Simulation summary

DFT-PBEsol predicts that Bi2NbTe3 (P-3m1, No. 164) (in the Bi2SbTe3 lattice) has a ⟨dNN⟩ of 3.123 Å and a Nb-site bond length averaged over the 6 nearest neighbours of 2.919 Å. DFT-PBE predicts that SrSnTi2O6 (P4/mmm, No. 123) (in the SrSnZr2O6 lattice) has a ⟨dNN⟩ of 2.258 Å and a Ti-site bond length averaged over the 6 nearest neighbours of 2.087 Å. DFT-PBEsol predicts that LaBN2 (P-1) (+3% biaxial strain in the (010) plane, other dimensions held) has a ⟨dNN⟩ of 1.722 Å, a shortest bond length from La to its first coordination sphere of 2.420 Å and a distance from La to its farthest first-shell neighbor of 3.093 Å. DFT-PBEsol gives Mo5Cr2 (Fmmm) (+2% biaxial strain in the (001) plane, other dimensions held) a ⟨dNN⟩ of 2.614 Å, a shortest bond length from Cr to its first coordination sphere of 2.572 Å and a distance from Cr to its farthest first-shell neighbor of 3.134 Å. DFT-PBEsol predicts that an isolated sheet of ZrSSe (under an in-plane biaxial strain of +1%) has a ⟨dNN⟩ of 2.594 Å, a vertical distance between the top and bottom atoms of 2.990 Å, a shortest bond length from Se to its first coordination sphere of 2.688 Å and a distance from Se to its farthest first-shell neighbor of 2.688 Å. DFT-PBEsol predicts that Ta4MnS8 (P63/mmc) (+1.5% shear strain between [1-100] and [11-20]) (remark: not the ground state) has a ⟨dNN⟩ of 2.415 Å, a shortest bond length from S to its first coordination sphere of 2.385 Å and a distance from S to its farthest first-shell neighbor of 2.480 Å. DFT-PBE predicts that ordered Hf0.5Ti0.5O2 (I-4m2, No. 119) (shear strain of +0.75% between the [110] and [001] directions) (remark: doubtful: the cells may differ in a second way, such as a distortion that only some of them made, so their differences needn't come from the stated change) has a ⟨dNN⟩ of 1.948 Å and a shortest bond length from O to its first coordination sphere of 1.892 Å. DFT-r2SCAN predicts that SnSi2Ge3 (Imm2, No. 44) ([001] axis strained by +1%, remaining dimensions unchanged) has a ⟨dNN⟩ of 2.440 Å, a shortest bond length from Sn to its first coordination sphere of 2.605 Å and a distance from Sn to its farthest first-shell neighbor of 2.653 Å. DFT-PBEsol gives InSbPAs (Pmm2, No. 25) (in the InGaPAs lattice) a ⟨dNN⟩ of 2.455 Å and a Sb-site bond length averaged over the 4 nearest neighbours of 2.532 Å. DFT-PBE predicts that GeO2 (germania) (P42/mnm, No. 136) (in the TiO2 lattice) has a ⟨dNN⟩ of 1.936 Å and a Ge-site bond length averaged over the 6 nearest neighbours of 1.972 Å. DFT-PBEsol predicts that CsBr (cesium bromide) (Pm-3m, No. 221) (in the TlBr lattice) has a ⟨dNN⟩ of 3.384 Å and a Cs-site bond length averaged over the 8 nearest neighbours of 3.384 Å. DFT-PBE gives MgGeO3 (magnesium metagermanate) (Cm, No. 8) (shear strain of +3% between the [010] and [100] directions) a ⟨dNN⟩ of 1.845 Å, a shortest bond length from O to its first coordination sphere of 1.733 Å and a distance from O to its farthest first-shell neighbor of 2.199 Å. DFT (LDA) predicts that Al3P2As (P3m1, No. 156) (shear strain of +4.5% between the [1-100] and [11-20] directions) has a ⟨dNN⟩ of 2.360 Å, a shortest bond length from P to its first coordination sphere of 2.353 Å and a distance from P to its farthest first-shell neighbor of 2.388 Å. DFT-PBE gives RbKCd2F6 (Fm-3m, No. 225) (in the RbKZn2F6 lattice) a ⟨dNN⟩ of 2.249 Å and a Cd-site bond length averaged over the 6 nearest neighbours of 2.077 Å. DFT-PBE predicts that SnSe2 (P42/nmc) (on the lattice of ZrSe2) has a ⟨dNN⟩ of 2.649 Å and a Sn-site bond length averaged over the 4 nearest neighbours of 2.649 Å. DFT-PBEsol gives Ga3AlP3As (R3m, No. 160) (under biaxial strain of +3% in the (0001) plane, other dimensions fixed) a ⟨dNN⟩ of 2.397 Å, a shortest bond length from As to its first coordination sphere of 2.461 Å and a distance from As to its farthest first-shell neighbor of 2.475 Å. DFT (LDA) gives InFeO3 (P63/mmc, No. 194) (shear strain of +1.8% between the [0001] and [11-20] directions) a ⟨dNN⟩ of 1.938 Å, a shortest bond length from O to its first coordination sphere of 1.882 Å and a distance from O to its farthest first-shell neighbor of 1.890 Å. DFT-r2SCAN gives an isolated sheet of MoSe2 (molybdenum diselenide) (under an in-plane biaxial strain of +2.25%) a ⟨dNN⟩ of 2.550 Å, a vertical distance between the top and bottom atoms of 3.262 Å, a shortest bond length from Mo to its first coordination sphere of 2.550 Å and a distance from Mo to its farthest first-shell neighbor of 2.550 Å. DFT (LDA) predicts that ordered Zr0.5Hf0.5O2 (P21, No. 4) (in the ZrTiO4 lattice) has a ⟨dNN⟩ of 2.011 Å and a Hf-site bond length averaged over the 7 nearest neighbours of 2.076 Å. DFT-PBEsol predicts that Ag2CuO3 (C2/c, No. 15) ([100] axis strained by +4.5%, remaining dimensions unchanged) has a ⟨dNN⟩ of 2.005 Å, a shortest bond length from Cu to its first coordination sphere of 1.931 Å and a distance from Cu to its farthest first-shell neighbor of 1.945 Å. DFT-PBEsol predicts that AgPb3 (I4/mmm) (+1.5% biaxial strain in the (100) plane, other dimensions held) has a ⟨dNN⟩ of 3.365 Å, a shortest bond length from Ag to its first coordination sphere of 3.365 Å and a distance from Ag to its farthest first-shell neighbor of 3.421 Å. DFT-PBE predicts that K2Ge2CS (P3m1, No. 156) (in the K2Sn2CS lattice) has a ⟨dNN⟩ of 2.636 Å and a Ge-site bond length averaged over the 3 nearest neighbours of 2.380 Å. DFT-PBEsol gives W3Mo2 (Fmmm) (-3.6% biaxial strain in the (100) plane, other dimensions held) a ⟨dNN⟩ of 2.658 Å, a shortest bond length from Mo to its first coordination sphere of 2.657 Å and a distance from Mo to its farthest first-shell neighbor of 2.660 Å. PBE+D3(BJ) predicts that Hf2VSnSe8 (P-3m1, No. 164) (shear strain of +3% between the [11-20] and [1-100] directions) has a ⟨dNN⟩ of 2.627 Å, a shortest bond length from Hf to its first coordination sphere of 2.649 Å and a distance from Hf to its farthest first-shell neighbor of 2.673 Å.